First-principles data

According to DFT-r2SCAN, BaYPt (P4/nmm) has a calculated bandgap of 0.00 eV.